Simulation summary

Crystal & Symmetry & Case & Theory & Result \\
\hline
monteponite (cadmium(II) oxide) & - & (0 0 1) surface, 9.4 Å thick & HSE06 hybrid DFT & CBM depth below vacuum 4.68 eV \\
(0 1 0)-oriented MgCd3S2Se2 surface & Cm & 4.2 Å thick & GGA-PBE & calculated minimum direct energy gap 2.517 eV \\